Calculated properties

Si3GeSn2 (Cm) by LAK (remark: doubtful: it includes the strain energy of another functional's geometry) → formation energy 0.17 eV/atom
CsRbCu2S4 (Amm2), 3/3 SL by r2SCAN+D3(BJ) (remark: doubtful: it includes the strain energy of another functional's geometry) → formation energy -0.71 eV/atom
CuPt-ordered InGaSb2 (R3m) by r2SCAN meta-GGA → formation energy -0.21 eV/atom
MoVSe4 (P-6m2) by r2SCAN meta-GGA (remark: doubtful: it includes the strain energy of another functional's geometry) → formation energy -0.80 eV/atom